DFT results

| Compound | Symmetry | System | Functional | E_strain [meV atom⁻¹] | Mean in-plane stress σ∥ (positive = tensile) [GPa] |
|---|---|---|---|---|---|
| Rb2InCuCl6 | Fm-3m | +2.4% (001) biaxial strain | DFT (r2SCAN) | 0.708 | 0.281 |